Computed values

formula, case, functional, Zn-H internuclear distance for the bond formed in going from reactants to products [angstrom], Zn-H MBO (bond formed on reaction)
reactant complex of the gas-phase ligand exchange TaH3Cp2 + Zn(C2H5)2 → TaH2(C2H5)Cp2 + ZnH(C2H5), in the singlet electronic state, ωB97X-D3(BJ), 1.94, 0.21